Computed values

[SevenNet-0 (machine-learned potential)] ZnCd2Al2Se6 in P1, no. 1: formation energy per atom = -0.74 eV atom⁻¹
[DFT-r2SCAN] SrCo2Sn2 in I4/mmm: formation energy per atom = -0.10 eV atom⁻¹
[PET-OMat-S (machine-learned potential)] ScAgGaSn in Pmmm, no. 47: formation energy per atom = -0.40 eV atom⁻¹
[PET-OMAD-S (machine-learned potential)] BaWAs3 in C2/m, no. 12: formation energy per atom = -0.20 eV atom⁻¹
[DFT-PBEsol] Ti2CuGe in P4/mmm, no. 123: formation energy per atom = -0.42 eV atom⁻¹
[optB88-vdW] Mg4SnS5 in Immm, no. 71: formation energy per atom = -1.45 eV atom⁻¹
[DFT-r2SCAN] In2SbBi in P-4m2: formation energy per atom = -0.16 eV atom⁻¹
[DFT-PBEsol] CoInSn4 in P4/mmm: formation energy per atom = 0.01 eV atom⁻¹
[BEEF-vdW] Bi3Sb2Te in P-3m1: formation energy per atom = 0.00 eV atom⁻¹
[r2SCAN+SOC] BaCu2Sn2 in C2/m: formation energy per atom = -0.38 eV atom⁻¹
[WC] RbAuSe2O8 in P-1, no. 2 (remark: doubtful: it includes the strain energy of another functional's geometry): formation energy per atom = -0.69 eV atom⁻¹
[PET-OMAD-S (machine-learned potential)] MgSc2In in Cmcm, no. 63: formation energy per atom = -0.33 eV atom⁻¹
[DFT (LDA)] In5N3As2 in R3m, no. 160 (remark: doubtful: it includes the strain energy of another functional's geometry): formation energy per atom = 0.01 eV atom⁻¹
[DFT (LDA)] ScSnO2 in R-3m, no. 166: formation energy per atom = -2.80 eV atom⁻¹
[PET-OMat-S (machine-learned potential)] FeCo2Ga3 in P4/mmm, no. 123: formation energy per atom = -0.20 eV atom⁻¹
[DFT (LDA)] LiAg in R-3m, no. 166: formation energy per atom = -0.17 eV atom⁻¹